Crystal  Symmetry  Functional  Remark  net magnetic moment μ [Bohr magnetons per atom]
LiCuMnS2  Pccm  r²SCAN  -  0.00
USbN  I4/mmm  r²SCAN+rVV10  -  0.00
Cs2PtHg  P-3m1  GGA-PBE  -  0.00
Cs4Co2Fe2O9  P-3  r²SCAN+rVV10  -  0.00
α-eucryptite (LiAlSiO4)  -  HSE  -  0.00
NaY2CuS4  R3m  r²SCAN  -  0.00
La2TeCl2  R-3m  r²SCAN+rVV10  -  0.00
KMn2SnO6  Ama2  r²SCAN+rVV10  -  0.00
IrZn  Pm-3m  r²SCAN  -  0.00
Ba2CuZrO5  P4/mmm  GGA-PBEsol  the magnetic order is undecided  0.11
TmAg4Zn  R3m  r²SCAN  4f moments left out  0.00
Zr2Te3I  P-3m1  r²SCAN+rVV10  -  0.00
Sc3Pt4Si4  Immm  r²SCAN  -  0.00
ferric phosphate  C2  r²SCAN+U  -  0.00
LiNiFeO3  C2/m  r²SCAN+U  -  0.00
PtGaAl  R-3m  r²SCAN  -  0.00